Calculated properties

Li2Zr2CoIrSn2 (P-4m2) by HSE => theoretical direct band gap 1.91 eV, theoretical E$_{g}$^SOC 1.39 eV, theoretical minimum vertical band gap in the presence of SOC 1.88 eV
BiCl$_{2}$Zr (P-1) by HSE => theoretical direct band gap 0.87 eV, theoretical E$_{g}$^SOC 0.83 eV, theoretical minimum vertical band gap in the presence of SOC 0.89 eV